First-principles data

Nb3MoRu2 (Cmmm), -1.5% biaxial strain in the (001) plane by DFT (r2SCAN) -> electronic density of states near the Fermi level (within about 0.2 eV) 0.674 states/eV per atom, total energy per atom referenced to zero strain 9.633 meV/atom, half-trace of the in-plane stress tensor (compression negative) -6.144 GPa
Heusler ZrPd$_2$Sn by BEEF-vdW -> electronic density of states near the Fermi level (within about 0.2 eV) 0.451 states/eV per atom, ⟨v$_F$⟩ 4.722 10⁵ m/s
Pd$_2$Si$_3$ (P6$_3$/mmc, No. 194) by OFR2 -> electronic density of states near the Fermi level (within about 0.2 eV) 0.268 states/eV per atom
Pd$_2$CdZn$_6$ (P$\bar{6}$2m, No. 189) by hybrid DFT (HSE06) -> electronic density of states near the Fermi level (within about 0.2 eV) 0.216 states/eV per atom
NbAl (P6$_3$/mmc, No. 194) by DFT-PBEsol -> electronic density of states near the Fermi level (within about 0.2 eV) 0.670 states/eV per atom, ⟨v$_F$⟩ 4.808 10⁵ m/s, polarization-averaged intraband plasma energy 5.331 eV, free-carrier plasma energy in the ab plane 5.846 eV, unscreened plasma frequency along c 4.113 eV, orientation-averaged ρλ product 10.00 10⁻¹⁶ Ω m²
Ag2LaPtGa (I4mm), on the lattice of Mg2LaPtGa by rVV10 -> electronic density of states near the Fermi level (within about 0.2 eV) 0.459 states/eV per atom
NbCo$_4$Al (F$\bar{4}$3m, No. 216), under uniaxial strain of +1.5% in the [001] direction by LAK -> electronic density of states near the Fermi level (within about 0.2 eV) 1.143 states/eV per atom
BaCaCu$_2$Zn$_2$ (P$\bar{3}$m1, No. 164), in the unit cell of BaCaAg$_2$Zn$_2$ by DFT (r2SCAN) -> electronic density of states near the Fermi level (within about 0.2 eV) 0.617 states/eV per atom
MnIrTe (F$\bar{4}$3m, No. 216) by TM -> electronic density of states near the Fermi level (within about 0.2 eV) 0.426 states/eV per atom, ⟨v$_F$⟩ 4.869 10⁵ m/s, electron spin polarization in an energy window around E$_F$ 96.72 %, largest on-site spin moment 3.731 μ_B
YPdHgGe$_2$ (I$\bar{4}$m2, No. 119), in the unit cell of YPdZnGe$_2$ by hybrid DFT (HSE06) -> electronic density of states near the Fermi level (within about 0.2 eV) 0.164 states/eV per atom
TiCu$_2$Al (P6$_3$/mmc, No. 194) by r²SCAN-L -> electronic density of states near the Fermi level (within about 0.2 eV) 0.438 states/eV per atom
TaReSi (P-62m) by BEEF-vdW -> electronic density of states near the Fermi level (within about 0.2 eV) 0.674 states/eV per atom
Au$_2$CuSbS$_4$ (I$\bar{4}$2m, No. 121), in the unit cell of Ag$_2$CuSbS$_4$ by DFT-PBEsol -> electronic density of states near the Fermi level (within about 0.2 eV) 0.441 states/eV per atom
HfZr$_2$ (P$\bar{6}$m2, No. 187) by hybrid DFT (HSE06) -> electronic density of states near the Fermi level (within about 0.2 eV) 0.656 states/eV per atom, ⟨v$_F$⟩ 3.174 10⁵ m/s
Ba$_2$MgAl$_7$ (P$\bar{4}$m2, No. 115), in the unit cell of Ba$_2$ZnAl$_7$ by OFR2 (remark: doubtful) -> electronic density of states near the Fermi level (within about 0.2 eV) 0.269 states/eV per atom
PdS2F (C2221) by MS-PBEl -> electronic density of states near the Fermi level (within about 0.2 eV) 0.360 states/eV per atom
Zr$_2$CuAl$_2$ (P4/mbm, No. 127), in the unit cell of Zr$_2$AuAl$_2$ by hybrid DFT (HSE06) -> electronic density of states near the Fermi level (within about 0.2 eV) 0.350 states/eV per atom
Rh5Pt (P4/mmm), on the lattice of Pd5Pt by DFT-PBEsol -> electronic density of states near the Fermi level (within about 0.2 eV) 1.547 states/eV per atom
Nb4TiMo3 (P4/mmm) by WC -> electronic density of states near the Fermi level (within about 0.2 eV) 1.042 states/eV per atom
MgScCuZn (F$\bar{4}$3m, No. 216) by DFT (r2SCAN) -> electronic density of states near the Fermi level (within about 0.2 eV) 0.503 states/eV per atom, ⟨v$_F$⟩ 5.675 10⁵ m/s, polarization-averaged intraband plasma energy 5.393 eV, orientation-averaged ρλ product 11.03 10⁻¹⁶ Ω m²
LiRu (P$\bar{6}$m2, No. 187) by hybrid DFT (HSE06) -> electronic density of states near the Fermi level (within about 0.2 eV) 0.641 states/eV per atom, ⟨v$_F$⟩ 6.853 10⁵ m/s
Zr$_3$Pt$_2$LiZn$_3$ (P$\bar{6}$2m, No. 189), in the unit cell of Zr$_3$Pt$_2$PdZn$_3$ by DFT (r2SCAN) -> electronic density of states near the Fermi level (within about 0.2 eV) 0.524 states/eV per atom
YNi2GeP (I4mm), on the lattice of YRu2GeP by hybrid DFT (HSE06) -> electronic density of states near the Fermi level (within about 0.2 eV) 0.328 states/eV per atom
Ta2Mo3VC3 (P3m1) by hybrid DFT (HSE06) -> electronic density of states near the Fermi level (within about 0.2 eV) 0.343 states/eV per atom
GeSi$_6$C (P3m1, No. 156), +1% (0001) biaxial strain by DFT-PBEsol -> electronic density of states near the Fermi level (within about 0.2 eV) 0.107 states/eV per atom, total energy per atom referenced to zero strain 2.273 meV/atom, half-trace of the in-plane stress tensor (compression negative) 2.006 GPa
NiIr$_7$ (Fm$\bar{3}$m, No. 225) by vdW-DF2 -> electronic density of states near the Fermi level (within about 0.2 eV) 1.206 states/eV per atom, electron spin polarization in an energy window around E$_F$ 0.13 %, largest on-site spin moment 0.706 μ_B
AlSn3Cu2 (Fmm2) by BEEF-vdW -> electronic density of states near the Fermi level (within about 0.2 eV) 0.399 states/eV per atom
LuTaC$_2$ (R$\bar{3}$m, No. 166) by DFT (r2SCAN) -> electronic density of states near the Fermi level (within about 0.2 eV) 0.138 states/eV per atom, polarization-averaged intraband plasma energy 3.537 eV, free-carrier plasma energy in the ab plane 3.507 eV, unscreened plasma frequency along c 3.596 eV, orientation-averaged ρλ product 27.00 10⁻¹⁶ Ω m², bulk resistivity × MFP, basal plane 27.88 10⁻¹⁶ Ω m²
dicopper tin trisulfide (Imm2, No. 44), +2% (001) biaxial strain, out-of-plane dimension fixed by rSCAN -> electronic density of states near the Fermi level (within about 0.2 eV) 0.058 states/eV per atom
VPt (P4/mmm), +1.5% biaxial strain in the (100) plane by HSE12s -> electronic density of states near the Fermi level (within about 0.2 eV) 0.455 states/eV per atom, ⟨v$_F$⟩ 6.693 10⁵ m/s, total energy per atom referenced to zero strain 12.45 meV/atom, half-trace of the in-plane stress tensor (compression negative) 9.470 GPa
Sc3ZnC (P63/m) by hybrid DFT (HSE06) -> electronic density of states near the Fermi level (within about 0.2 eV) 0.552 states/eV per atom
Y6AlSn (P4/mmm) by optB88-vdW -> electronic density of states near the Fermi level (within about 0.2 eV) 1.264 states/eV per atom